Computed values

chalcopyrite Ga0.5Al0.5As was studied in HSE06 with spin-orbit coupling where it matters, at 300 K, where its hole density-of-states effective mass (HSE06) equals 0.73 mₑ.
anti-K2NiF4-type Ca4As2O was studied in HSE06 with spin-orbit coupling where it matters, at 300 K, where its hole density-of-states effective mass (HSE06) equals 0.77 mₑ.